DFT results

formula, space group, case, method, remark, result
W on Ru's site in amorphous Ru37Ta37N26, -, mean over sites, DFT (r2SCAN), a learned potential made the glass, "Bader effective charge of W, positive for electron loss 0.28 e; Bader volume of W 16.3 Å³; W magmom 0.0 Bohr magnetons; nearest-neighbor distance of W 2.27 Å"
"SiHMe3 adsorbed on Ge(100)-(2×1), with one H on each dimer atom", -, "coverage 0.78 per nm², intact", HSE06-D3//r2SCAN+rVV10, not checked against measurements, "adsorption energy, defined as E(adsorbate/surface) − E(surface) − E(free adsorbate) -0.45 eV"
amorphous InGaZnO4 of low density (5.53 g/cm³), -, "O atom (neighbours Ga at 1.85 Å (which has 5 O), Zn at 1.97 Å (5 O), Zn at 1.98 Å (5 O); 2.31 Å from the defect) with the most spin in its sphere at interstitial H (charge 0; as H on metal; nearest metals Zn at 1.8 Å, Zn at 1.8 Å, Zn at 2.8 Å, Ga at 3.1 Å and Ga at 3.1 Å)", HSE06 on r2SCAN geometries, a learned potential made the glass; the structure isn't a minimum in HSE06; this form is never the stable one in HSE06, isotropic component of the ¹⁷O hyperfine tensor -32.0 MHz; principal value of A(¹⁷O) with the smallest magnitude 10.0 MHz; intermediate-magnitude principal value of the ¹⁷O hyperfine tensor 11.0 MHz; largest-magnitude principal component of the oxygen-17 hyperfine interaction -117 MHz
the gas-phase dissociation Co(CO)2(NO)(CNMe) → Co(CO)(NO)(CNMe) + CO, -, CNMe: methyl isocyanide, PBE0-D3(BJ)//ωB97X-D3(BJ), not checked against measurements, bond dissociation energy at 0 K 1.41 eV
polar orthorhombic (Pca21) HfO2 with Gd on 6.25% of the cation sites and compensating vacancies on 1.56% of the O sites, -, "(111) film at +2% biaxial strain, one quasi-random Hf30Gd2O63 cell", DFT (LDA), not checked against measurements; 4f levels left out, calculated E_g (counting any defect levels) 3.45 eV
Pd in place of one Mo atom 3.1 Å below the Si-terminated tetragonal MoSi2(112) surface, -, -, r2SCAN+rVV10 on rescaled rev-vdW-DF2 geometries, the same calculation in rev-vdW-DF2 missed its lab check on pure metals, "E_sub (Pd replacing Mo, solid Pd and Mo as references) 1.43 eV; energy of the impurity at this site relative to the same kind of site 5.0 Å deep (negative means more stable here) -0.56 eV"
an adlayer of OH on Mo(321), -, 1.11 nm² cell, rev-vdW-DF2, -, "adlayer formation energy per adsorbate at 12.6/nm², with gaseous H2O and H2 as reference states -1.36 eV; adlayer formation energy per adsorbate at 14.4/nm², with gaseous H2O and H2 as reference states -1.31 eV"
amorphous oxide with a metal composition of In:Ga:Zn = 2:1:1, -, "Ga atom (bonded to 5 O at 1.88 to 2.01 Å), defect-free, melt-quenched sample 7", HSE06 on r2SCAN geometries, "such values missed their lab check; a learned potential made the glass; the sign means little, as η is near 1", ⁷¹Ga quadrupole coupling constant (C_Q) -8.8 MHz
La2C2Cl, No. 15, "r2SCAN-relaxed structure, b < c < a", DFT-PBEsol, -, constant-mean-free-path ρλ (harmonic mean over the three principal axes) 35.6 ×10⁻¹⁶ Ω m²
"initially bare Al(111), after adsorbing 1.2 O per nm²", -, "reaction H2O(g) → O(surface) + H2(g), 0.83 nm² cell", RPBE//r2SCAN+rVV10, r2SCAN+rVV10 missed its lab check, ΔE_r averaged over coverage from 0 to this value -1.49 eV
gas-phase reaction Ir(allyl)(C2H4)2 → Ir(allyl)(C2H4) + C2H4, -, -, a collision-limit estimate on ωB97M-V//PBE0-D3(BJ), not checked against measurements, log10 of an upper bound on the high-pressure rate constant in s⁻¹ at 200 °C 2.0; log10 of an upper bound on the high-pressure rate constant in s⁻¹ at 300 °C 4.9; log10 of an upper bound on the high-pressure rate constant in s⁻¹ at 400 °C 6.9
initially clean rutile TiO2(110) with 1.7 adsorbed HF molecules per nm², -, "removal of one surface atom as H2O(g), simulation cell with a 1.15 nm² cross-section parallel to the surface", r2SCAN+rVV10, "not checked against measurements; a rebuilt layer, which a real surface needn't reach; an upper bound; sensitive to the slab's thickness", "energy of removal at the most favourable site found, using surface ligands where any are needed 1.33 eV"